A C atom (bonded to 3 H and N; one of 2 alike) of intact adsorbed SiMe3(NMe2) on bare (111)-oriented iridium surface (coverage = 0.98/nm2) was studied in PBEsol ΔSCF on r²SCAN+rVV10 geometries (remark: its lab check passed, but had no case like this), where its E_B(C 1s) (E_F = 0, calibrated to one experimental line) equals 285.03 eV. Within DD-PBE0 on r²SCAN+rVV10 geometries, anatase TiO2 co-doped with 2 Ga and 1 Mo on Ti sites per 16 formula units (lowest-energy configuration in the search, zero-stress geometry, symmetry P-4m2) (remark: not checked against measurements) is found to have a calculated bandgap of 3.66 eV. Within DFT-HSE06, the Sn-C pair (Sn_{Si}–C_{i}) in diamond cubic Si (Fd-3m) (most stable geometry for each charge state) is found to have a (+1/0) charge transition level above the VBM at -1.5% hydrostatic volume change of 0.294 eV, a (+1/0) charge transition level above the VBM at +1.5% hydrostatic volume change of 0.315 eV, a defect level (+1/0) above E_v with -2% biaxial strain in the (001) plane, in the energetically preferred orientation of 0.150 eV, a defect level (+1/0) above E_v with +2% biaxial strain in the (001) plane, in the energetically preferred orientation of 0.109 eV, an ε(+1/0) − E_VBM for the lowest-energy orientation under [110] uniaxial stress at -1% strain of 0.226 eV and an ε(+1/0) − E_VBM for the lowest-energy orientation under [110] uniaxial stress at +1% strain of 0.265 eV. Within RPBE at r²SCAN's lattice, interstitial O next to interstitial O in monoclinic HfO2 (P21/c) (charge +1, at a 3-fold site of O, C1 symmetry, local vibrational mode: the highest of 2) (remark: its lab check passed, but had no case like this) is found to have a harmonic frequency ω of 889 cm-1.